Simulation summary

We ran r²SCAN+SOC on a (10-10) slab of tantalum(III) nitride (space group P6_3/mmc) (7.7 Å thick film) (remark: doubtful: it includes the strain energy of another functional's geometry) and found that its surface energy is 2.3 J m⁻².
When the (10-10) surface of SiGe (space group R-3m) (3.4 Å film, hydrogen-capped) is calculated with DFT-PBEsol, the ionization potential is 5.2 eV.